Simulation summary

crystal	space group	method	bulk modulus K [GPa]
InGa4P5	#119	GFN1-xTB (tight binding)	72